trigonal Nb4Mn6ZnAl [P-3m1, #164] by r²SCAN → minimum optical phonon frequency at q = 0 113 cm⁻¹, highest zone-centre vibrational wavenumber excluding the longitudinal-optical (LO) shift 421 cm⁻¹
tetragonal Ti2AuZnSb3 [P4/mbm, #127] by r2SCAN+rVV10 → formation energy from the elements -0.3 eV atom⁻¹
CrMn2GeC [Cmcm] by r²SCAN → highest magnetic moment on any atom 2.64 μ_B, μ_0M 0.00 T, magnitude of the spin polarization at the Fermi level 0.00 %, energy advantage of parallel spin alignment over the best alternative arrangement -19 meV per magnetic atom
cubic Mo3Re2C [P4_132, #213] by r²SCAN → average volume per atom 14 A^3/atom
InGaSbSe [P-3m1], orbitals: Ga In Sb Se by r2SCAN+rVV10 → proportion of antimony p states at the top of the valence band of a free-standing single layer 79 %, relative Se-s weight at the valence band edge of the isolated layer 0.00 %, proportion of selenium p states at the top of the valence band of a free-standing single layer 1 %, relative Ga-s weight at the conduction band edge of the isolated layer 6 %, Ga p contribution to the monolayer conduction band minimum 0.00 %, relative In-s weight at the conduction band edge of the isolated layer 40 %
tetragonal Be2SiO4 [I-42d, #122] by AFQMC on cohesion (against r2SCAN) → auxiliary-field quantum Monte Carlo correction to the cohesive energy -0.04 eV atom⁻¹
monoclinic Cu3GeO4 [C2/m, #12] by r²SCAN (remark: the magnetic order is undecided) → highest magnetic moment on any atom 0.65 μ_B, μ_0M 0.13 T, energy advantage of parallel spin alignment over the best alternative arrangement 0.2 meV per magnetic atom
Pb2Sb [P-3m1], no spin by r2SCAN+rVV10 → average volume per atom 32 A^3/atom
cubic Zr4Sb3 [I-43d, #220] by r²SCAN → shear modulus 60 GPa, elastic modulus (E) 152 GPa
orthorhombic Ti6MnGe [Cmc2_1, #36] by r²SCAN → average volume per atom 17 A^3/atom
hexagonal MoCoP2 [P6_3/mmc, #194] by r²SCAN → shear modulus 130 GPa, elastic modulus (E) 325 GPa
Cr2Sn [Fmmm] by r²SCAN → calculated density 6.84 g/cc, atomisation energy per atom 3.26 eV atom⁻¹, DOS(E_F) 0.28 per eV per atom
rhombohedral Na4Al4Si19 [R3c, #161], treated as non-magnetic by LAK → formation energy from the elements 0.0 eV atom⁻¹
monoclinic BiRuO3(OH)2 [Cc, #9] by r²SCAN → highest magnetic moment on any atom 1.30 μ_B, μ_0M 0.00 T, energy advantage of parallel spin alignment over the best alternative arrangement -144.7 meV per magnetic atom
cubic K16LiMgV8Mn6H48 [Fm-3m, #225] by r2SCAN+rVV10 → average volume per atom 12 A^3/atom
tetragonal Mn4Sn [I4/m, #87] by r²SCAN → calculated density 6.96 g/cc, energy above the convex hull of competing phases -4 meV/atom, atomisation energy per atom 3.28 eV atom⁻¹, DOS(E_F) 0.49 per eV per atom
monoclinic MgRu3Sb3 [Pm, #6] by r2SCAN+rVV10 → calculated density 8.92 g/cc, energy above the convex hull of competing phases 186 meV/atom, atomisation energy per atom 4.42 eV atom⁻¹, DOS(E_F) 0.34 per eV per atom
monoclinic Sc5MgSi [C2/m, #12] by r²SCAN → calculated density 2.88 g/cc, atomisation energy per atom 4.06 eV atom⁻¹, DOS(E_F) 0.76 per eV per atom
Al2CrTe4 [P-3m1] by r²SCAN (remark: the magnetic order is undecided) → magnetic moment 0.6 μB/atom
ScRu3Au [Cm] by r²SCAN → magnetic moment 0.0 μB/atom
monoclinic CaLa2IrO6 [P2_1/m, #11] by r²SCAN → average volume per atom 15 A^3/atom
orthorhombic Nb8Si [Cmcm, #63] by r²SCAN → magnetic moment 0.0 μB/atom
monoclinic Y5AsP3 [Cm, #8] by HSE → formation energy from the elements -1.6 eV atom⁻¹
orthorhombic Ba2HgAs2 [Ibam, #72] by r2SCAN+rVV10 → formation energy from the elements -1.0 eV atom⁻¹
triclinic Al(AsF6)F2 [P-1, #2] by r²SCAN → average volume per atom 13 A^3/atom
rhombohedral Ni2InRuO6 [R3, #146] by r2SCAN+U → shear modulus 79 GPa, elastic modulus (E) 208 GPa
trigonal Mn2PdBi2 [P3m1, #156] by r2SCAN+rVV10 → calculated density 9.39 g/cc, energy above the convex hull of competing phases 53 meV/atom, atomisation energy per atom 3.48 eV atom⁻¹, DOS(E_F) 0.42 per eV per atom
cubic CoRhBi [F-43m, #216] by r2SCAN+rVV10 → B_0 123 GPa
tetragonal LaIrCl [P4/nmm, #129] by r2SCAN+rVV10 → magnetic moment 0.0 μB/atom
SbB2CO6 [P21/c] by r2SCAN+rVV10 → formation energy from the elements -1.8 eV atom⁻¹
triclinic SrZr3CS5 [P-1, #2] by r²SCAN → formation energy from the elements -1.8 eV atom⁻¹
orthorhombic BeAlBO4 [Pnma, #62] by DD-RSH-CAM → theoretical E_g 10.2 eV